Calculated properties

formula	system	theory	remark	quadrupole coupling C_Q of ¹⁷O [MHz]	field-gradient asymmetry η
amorphous oxide with a metal composition of In:Ga:Zn = 2:3:1	O atom (bonded to 4 In at 2.10 to 2.24 Å), sample 5, generated by quenching, no defect introduced	DFT-r2SCAN	such values missed their lab check; a learned potential made the glass	-1.45	0.87